Calculated properties

initially bare α-quartz SiO2(0001), closed by siloxane bridges, then modified (added HF: 4.9 per nm²), recoil ejection of Si(OH)2 from the surface, kick along the outward normal to the group Si(OH)2 as a whole, which has 2 Si-O bonds to the surface and whose Si lies 1.32 Å below the highest atom, 1.44 nm² cell at 0 K, one trajectory after a recoil of 19.47 eV, the departing fragment being the kicked atoms with any ligands that hung on them, less any that have broken away | r2SCAN molecular dynamics | Δz(t = 110.17 fs) of the outgoing fragment: 3.50 Å | Δz(t = 140.72 fs) of the outgoing fragment: 4.01 Å | Δz(t = 176.39 fs) of the outgoing fragment: 4.51 Å